Computed values

Calculations on a (110) film of CaLaS2 (about 12 Å thick ({100} on the underlying cubic axes)) with PBEsol+SOC yield a density of states within about 0.2 eV of the Fermi level of 0.353 states/eV per atom. With OFR2, we obtain for the (11-20) surface of SrNiAl2 (R-3m) (10.4 Å film) (remark: doubtful) a density of states within about 0.2 eV of the Fermi level of 0.733 states/eV per atom. Calculations on Mo<sub>6</sub>Ti (Fmmm, orthorhombic) with HSE06 yield a density of states within about 0.2 eV of the Fermi level of 0.561 states/eV per atom. With N12, we obtain for the (101) AlRh<sub>5</sub>Ti<sub>4</sub> surface (P4/mmm, tetragonal) (11.5 Å film) a density of states within about 0.2 eV of the Fermi level of 0.857 states/eV per atom. Calculations on a (001) film of Ti3Ni (about 8 Å thick, with Fe for the outermost Ni) with PBEsol yield a density of states within about 0.2 eV of the Fermi level of 1.298 states/eV per atom. Calculations on the (100) surface of La2Pd2Te (P4/mbm) (11.7 Å film) with r2SCAN yield a density of states within about 0.2 eV of the Fermi level of 0.431 states/eV per atom. Calculations on a (110) film of TiTaWAl (about 12 Å thick, with Ag for the outermost Al) with LDA yield a density of states within about 0.2 eV of the Fermi level of 0.729 states/eV per atom. Calculations on the (100) Ni<sub>4</sub>Ta<sub>3</sub> surface (I4/mmm, tetragonal) (7.8 Å film) with PBEsol yield a density of states within about 0.2 eV of the Fermi level of 0.937 states/eV per atom. With r2SCAN+D3(BJ), we obtain for the (001) Pt<sub>2</sub>Ta surface (Pnma, orthorhombic) (17.0 Å film) a density of states within about 0.2 eV of the Fermi level of 0.478 states/eV per atom. Calculations on AuV<sub>8</sub> (I4/mmm, tetragonal) with HISS yield a density of states within about 0.2 eV of the Fermi level of 0.662 states/eV per atom. With LDA, we obtain for a free-standing 2D crystal of ReWS<sub>3</sub>Se (Cm, monoclinic) (3 layers) a density of states within about 0.2 eV of the Fermi level of 0.486 states/eV per atom. With HSE06, we obtain for a (001)-oriented film of Mo<sub>2</sub>WNb<sub>3</sub> (about 14 Å thick ({110} on the underlying cubic axes)) a density of states within about 0.2 eV of the Fermi level of 0.702 states/eV per atom. Calculations on NiPt<sub>2</sub>Fe<sub>3</sub> (P4/mmm, tetragonal) with LDA yield a density of states within about 0.2 eV of the Fermi level of 0.730 states/eV per atom, a spin polarisation near the Fermi level of -46.87 % and a largest spin moment on one atom of 2.752 μB. With HSE06, we obtain for AlCuRh<sub>2</sub> (Fm-3m, cubic) a density of states within about 0.2 eV of the Fermi level of 0.471 states/eV per atom and a mean Fermi velocity of 7.170 10⁵ m/s. With v2-sregTM, we obtain for the (110) Ni<sub>7</sub>Ir<sub>3</sub> surface (C2/m, monoclinic) (10.4 Å film) a density of states within about 0.2 eV of the Fermi level of 1.840 states/eV per atom. With HSE12, we obtain for the (110) Zn<sub>2</sub>TiMg surface (Fm-3m, cubic) (11.1 Å film) a density of states within about 0.2 eV of the Fermi level of 0.332 states/eV per atom. Calculations on the (110) surface of Ra2YMoO6 (Fm-3m) (6.0 Å film) with HISS yield a density of states within about 0.2 eV of the Fermi level of 0.533 states/eV per atom. Calculations on Zr2AlSi2 (C2/c) with HSE06 yield a density of states within about 0.2 eV of the Fermi level of 0.379 states/eV per atom. With HSE06, we obtain for Ni<sub>3</sub>TlO<sub>6</sub> (C2/m, monoclinic) a density of states within about 0.2 eV of the Fermi level of 0.465 states/eV per atom. With HSE06, we obtain for the (110) GaZn<sub>2</sub>Au surface (P4/mmm, tetragonal) (9.8 Å film) a density of states within about 0.2 eV of the Fermi level of 0.207 states/eV per atom. Calculations on SnHfS<sub>2</sub>Te<sub>2</sub> (P2/m, monoclinic) with LDA+SOC yield a density of states within about 0.2 eV of the Fermi level of 0.232 states/eV per atom. With HISS, we obtain for the (001) CuRhCa<sub>3</sub> surface (Pmmn, orthorhombic) (12.9 Å film) a density of states within about 0.2 eV of the Fermi level of 0.347 states/eV per atom. Calculations on the (10-10) CuAu<sub>2</sub> surface (P-62m, hexagonal) (6.5 Å film) with HSE06 yield a density of states within about 0.2 eV of the Fermi level of 0.270 states/eV per atom. With BEEF-vdW, we obtain for InAu<sub>2</sub>Ni (I4/mmm, tetragonal) a density of states within about 0.2 eV of the Fermi level of 0.475 states/eV per atom and a mean Fermi velocity of 8.070 10⁵ m/s. Calculations on IrTiGe (P-6m2, hexagonal) with optB88-vdW yield a density of states within about 0.2 eV of the Fermi level of 0.675 states/eV per atom and a mean Fermi velocity of 4.184 10⁵ m/s. Calculations on Rh<sub>3</sub>Sr<sub>2</sub>Sb<sub>4</sub> (Fmmm, orthorhombic) with PBEsol yield a density of states within about 0.2 eV of the Fermi level of 0.522 states/eV per atom, a shear modulus (Hill average) of 37.23 GPa, a Young's modulus (Hill average) of 92.54 GPa, a Poisson's ratio (Hill average) of 0.243, a longitudinal speed of sound in a polycrystal of 3.735 km/s and a transverse speed of sound in a polycrystal of 2.177 km/s. Calculations on a free-standing 2D crystal of TaZr<sub>2</sub>Te<sub>6</sub> (C2/m, monoclinic) (1 layer) with LDA yield a density of states within about 0.2 eV of the Fermi level of 0.499 states/eV per atom. Calculations on Ti2CoIn (C2/m) with HSE06 yield a density of states within about 0.2 eV of the Fermi level of 0.574 states/eV per atom. With HSEsol, we obtain for the (100) CdPdCa surface (Pnma, orthorhombic) (10.8 Å film) a density of states within about 0.2 eV of the Fermi level of 0.420 states/eV per atom. With PBEsol, we obtain for the (10-10) CoRuTa surface (P6<sub>3</sub>/mmc, hexagonal) (3.6 Å film) a density of states within about 0.2 eV of the Fermi level of 1.220 states/eV per atom. With HISS, we obtain for the (010) AlSb surface (Cm, monoclinic) (6.4 Å film) (remark: doubtful) a density of states within about 0.2 eV of the Fermi level of 0.163 states/eV per atom. With r2SCAN, we obtain for the (110) SnNiMn surface (F-43m, cubic) (4.1 Å film) a density of states within about 0.2 eV of the Fermi level of 0.698 states/eV per atom and a largest spin moment on one atom of 4.088 μB.